DFT results

low-density amorphous InGaZnO$_{4}$ (5.53 g/cm³), O atom (bonded to 2 In and 2 Zn; 3.70 Å from the defect) at an O vacancy (charge +2; the missing O was bonded to 1 Ga and 2 Zn; nearest metals Zn at 2.3 Å, Ga at 2.3 Å, Ga at 3.0 Å, Zn at 3.2 Å and Ga at 3.8 Å) by HSE06 on r2SCAN geometries (remark: such values missed their lab check; a learned potential made the glass; includes a lasting rearrangement of the glass) => quadrupole coupling C_Q of ¹⁷O -2.92 MHz